Simulation summary

- KMo6S8 (space group R-3), P-on-S substitution (P_S) (3-fold site), 1 in every 16 substituted: DFT-HSE06 mean density of states in a window of roughly ±0.4 eV centred on E_F 0.296 states/eV per atom